Calculated properties

At the RPBE//r²SCAN+rVV10 level, the reaction H2O(g) → OH* + H* (dissociative adsorption) at the two atoms of the upper terrace's last dimer (bare Si and bare Si) on otherwise H-passivated Si(001)-2×1 surface with rebonded SB steps (4.73 nm² surface cell) (remark: r2SCAN+rVV10 missed its lab check on barriers) shows a barrier height referenced to the adsorbed state of 0.21 eV, a TS energy vs. separated reactants of -0.11 eV and an activation energy for the back reaction of 2.11 eV.